First-principles data

aqueous Si-Ge scission with F⁻ as the etching species (SiF3-Ge(GeH3)3 cluster for SiGe), associative pathway, 3 additional explicit waters, etchant concentration 1 mol/L by ωB97M-V/C-PCM//B3LYP-D4 (remark: this method missed its lab check) => ΔG(I4) relative to reactants at infinite separation, bond broken, new group on the center, 25 °C -16.4 kJ/mol, TS5 Gibbs free energy w.r.t. reactants at infinite separation (H transfer, 25 °C) -15.9 kJ/mol, ΔG_PC relative to isolated reactants (T = 25 °C) -110.2 kJ/mol
Ge–O bond-breaking reaction Ge(OH)F2-OSiH3 + F⁻ in water (SiGe oxide cluster model), associative pathway, 3 additional explicit waters, etchant concentration 1 mol/L by LC-ωPBE-D3(BJ)/SMD//B3LYP-D4 (remark: this method missed its lab check) => ΔG of adduct intermediate IM4 with respect to the separate reactants at 25 °C -12.6 kJ/mol, Gibbs free energy of the fifth transition state (Ge–O bond cleavage) relative to the separated reactants at 25 °C -0.7 kJ/mol, ΔG_PC relative to isolated reactants (T = 25 °C) -20.3 kJ/mol